C4H12CoN2O6S2 [P21/c] by r2SCAN+rVV10 → hole mass along the a-axis 6.3 m_0
Na2CuO2 [Immm] by r2SCAN meta-GGA → effective mass of holes in the c direction 3.8 m_0, hole mass along the a-axis 27 m_0, b-axis hole effective mass 37 m_0
K5PuO6 [C2/m] by r2SCAN meta-GGA → hole mass 8° off the a-axis 8.8 m_0, b-axis hole effective mass 9.1 m_0, effective hole mass along a direction tilted 8° from the normal to the a–b plane 26 m_0
CaTeO4 [P2/c] by r2SCAN meta-GGA → hole mass along an axis tilted 16° from [101] 2.2 m_0, b-axis hole effective mass 5.9 m_0, hole mass along an axis tilted 16° from [10−1] 6.0 m_0
calciborite (CaB2O4) [Pccn] by r2SCAN meta-GGA → effective mass of holes in the c direction 6.0 m_0, hole mass along the a-axis 19 m_0, b-axis hole effective mass 32 m_0
C4H12CuN2O6 [C2/c] by r2SCAN+rVV10 → hole effective mass at 8 degrees from the crystallographic c direction 28 m_0
YbPuO4 [R-3m] by r2SCAN meta-GGA → basal-plane hole effective mass 2.2 m_0, effective mass of holes in the c direction 1.6 m_0
KAgBeCl4 [P21/m] by r2SCAN+rVV10 → b-axis hole effective mass 9.0 m_0, hole effective mass along [101] 16 m_0, hole mass along an axis tilted 17° from [10−1] 42 m_0
KAgPO4 [Pna21] by r2SCAN meta-GGA → effective mass of holes in the c direction 1.3 m_0, b-axis hole effective mass 24 m_0, hole mass along the a-axis 24 m_0
VSb3(PO4)6 [P1] by r2SCAN+U → hole effective mass m_h* at 20° from the b* axis 40 m_0
SrGa2Br6 [R3] by r2SCAN+rVV10 → basal-plane hole effective mass 7.8 m_0, effective mass of holes in the c direction 1.6 m_0
YScSe3 [Imm2] by r2SCAN+rVV10 → hole mass along the a-axis 0.25 m_0, b-axis hole effective mass 0.65 m_0, effective mass of holes in the c direction 0.83 m_0